1. In2AlNSb2 (No. 156): DFT-PBEsol (remark: without LO-TO splitting) top optical phonon 666 cm-1
2. Mg2Cd3Se2Te3 (No. 44), at a pressure of 2 GPa: DFT (r2SCAN) lattice constant a 4.437 Å, lattice constant b 4.438 Å, lattice constant c 31.02 Å, density 5.038 g/cm³, mean distance to the nearest neighbour 2.674 Å, shortest distance from Mg to its first shell of neighbours 2.571 Å
3. Ga4As3P (No. 8): PET-OMAD-S (machine-learned potential) longitudinal speed of sound in a polycrystal 4.845 km/s, transverse speed of sound in a polycrystal 2.772 km/s, elastic Debye temperature 327.1 K
4. Ce2PdZnO6 (R-3): DFT (r2SCAN) lowest optical phonon at the zone centre (negative if imaginary) 66.46 cm⁻¹
5. BeAuVO4 (I-4): DFT (r2SCAN) energy of formation -1.94 eV/atom
6. NbRh (P4/mmm): DFT (LDA) energy of formation -0.44 eV/atom
7. MgPt2Al (No. 123), using the MgAu2Al cell parameters: BEEF-vdW theoretical band gap 0.00 eV
8. ZrRhPtAu (No. 47): hybrid DFT (HSE06) density of states within about 0.2 eV of the Fermi level 0.083 states/eV per atom
9. Mg2CdZnSe4 (Cm): MACE-MPA-0 (machine-learned potential) volume 27.1 Å³/atom
10. Zr4CdSiC2 (No. 187): DFT-PBEsol (remark: doubtful) resistivity from phonons at 300 K (in the basal plane) 34.61 μΩ cm, resistivity from phonons at 300 K (along c) 199.7 μΩ cm, electron-phonon coupling constant λ 0.593, electrons' mean free path at 300 K 4.206 nm
11. SiGe (P3m1), +4.5% biaxial strain in the (0001) plane: PET-MAD-S 1.6 (machine-learned potential) energy relative to the unstrained cell 44.98 meV/atom, mean in-plane stress, positive in tension 6.994 GPa
12. L12 FePt3 (No. 221): PET-OMat-S (machine-learned potential) (remark: not the ground state; without LO-TO splitting) top optical phonon 180 cm-1
13. NbVRu (No. 8): DFT-PBEsol density of states within about 0.4 eV of the Fermi level 0.921 states/eV per atom, highest zone-centre vibration of the computed cell 303.5 cm⁻¹, energy of mixing from V2Ru and Nb2Ru in the I4/mmm structure 42.26 meV/atom
14. Ti2MoPd (No. 225): DFT (r2SCAN) (remark: without LO-TO splitting) top optical phonon 262 cm-1
15. InVO4 (No. 216), using the InTaO4 cell parameters: DFT-PBEsol lowest optical phonon at the zone centre (negative if imaginary) 140.4 cm⁻¹
16. CsGaSe2 (No. 15): DFT-PBEsol mean electronic relative permittivity 4.582, long-wavelength refractive index (mean over directions) 2.141
17. Sr2MnO3 (No. 71), +1% axial strain in the [010] direction: MS1 density of states within about 0.2 eV of the Fermi level 0.126 states/eV per atom, spin polarisation near the Fermi level 10.92 %, largest spin moment on one atom 3.214 μB
18. InSbS3 (No. 62): DFT (r2SCAN) volume 24.5 Å³/atom
19. Ba2Sc2Ag2Te5Se (No. 38): SG4 energy of formation -1.19 eV/atom
20. Ca4H6BrCl (C2/m): DFT (r2SCAN) hole mass (harmonic mean over directions) 0.269 m_e, highest zone-centre vibration of the computed cell 1159 cm⁻¹, energy of mixing from Ca2H3Br and Ca2H3Cl in the P-3m1 structure 2.750 meV/atom
21. Cu2HgSnSe3Te (Cm), -1% biaxial strain in the (010) plane: DFT-PBEsol volume 25.1 Å³/atom
22. Na2RuCl6 (No. 148): r2SCAN+rVV10 (remark: doubtful: the run may have ended in a false, metastable or unconverged electronic or spin state) lowest optical phonon at the zone centre (negative if imaginary) -394.7 cm⁻¹
23. Li2H6PtO6 (No. 147): DSH theoretical band gap 6.71 eV
24. CdSnS3 (R-3), on the lattice of ZnSnS3: r2SCAN+D3(BJ) theoretical smallest direct gap 1.354 eV
25. RbBa2TaO5 (No. 71): DFT-PBEsol (remark: doubtful) mean electron mass 1.53 m_e
26. Ga2BN2P (No. 44), +1% axial strain in the [001] direction: N12 energy relative to the unstrained cell 0.839 meV/atom, uniaxial stress, positive in tension 2.461 GPa
27. ZrRuTe (F-43m), +2.4% uniaxial strain along [111]: hybrid DFT (HSE06) volume 20.6 Å³/atom
28. BaEu4Ca (P4/mmm): DFT-PBEsol (remark: without LO-TO splitting) top optical phonon 127 cm-1
29. CdZn7S4Se4 (No. 156): DFT-PBEsol lowest optical phonon at the zone centre (negative if imaginary) 24.77 cm⁻¹
30. Ti4InGa (No. 12): DFT (LDA) theoretical band gap 0.00 eV
31. Pd2Ag2Zn (No. 139): hybrid DFT (HSE06) energy of formation -0.40 eV/atom
32. Ba2SrNa (No. 216): DFT (r2SCAN) energy of formation 0.08 eV/atom